Calculated properties

Crystal; Symmetry; Case; Theory; Result
Ge6Si; C2/m; gallium substituting for silicon, 25% Ga; GFN1-xTB (tight binding); calculated energy gap between occupied and unoccupied states 0.000 eV
TiTaC2; P4/mmm; -; GGA-PBE; "a-axis length 3.123 Å; c-axis length 4.400 Å; calculated density 9.784 g/cm³; average distance from each atom to its closest neighbor 2.200 Å; minimum nearest-neighbour distance 2.200 Å"
SnNbS4; P3m1; -; rev-vdW-DF2; DOS near EF (about ±0.4 eV) 0.329 states/eV per atom
LaPtGe; I4_1md; (1 1 0) slab, 4.6 Å film; r²SCAN; WF 3.04 eV
Co3AlFe2; P-3m1; -; EAM (force field); volume per atom 11.9 Å3/atom
BeZn2SSe2; P3m1; (11-20) slab, 5.7 Å film; GGA-PBEsol; IP 5.92 eV
Re2RuPtSi2; Pmn2_1; -; GGA-PBEsol; volume per atom 13.6 Å3/atom
TaNbO5; Pm; neutral oxygen vacancy (next to 1 Nb and 1 Ta), under +2.4% of biaxial strain in the (001) plane (on the ordered crystal's own axes), 28-atom cell; HSE06@PBE; "calculated max. energy gap near EF 2.604 eV; calculated energy gap between occupied and unoccupied states 0.913 eV"